monoclinic ZrO2 in P21/c, F on O's site next to interstitial F, charge +1, spin 1/2, on the O site with 3 Zr at a mean 2.09 Å, about C1 symmetry, nucleus: Zr with 7 O at 2.06 to 2.27 Å, 2.16 Å from the atom with the most spin by DD-PBE0 on HSE06 geometries (remark: the isotropic part is numerically unsure by about 3 MHz; the isotropic part lacks core polarization) => ⁹¹Zr Fermi contact term A_iso 9.26 MHz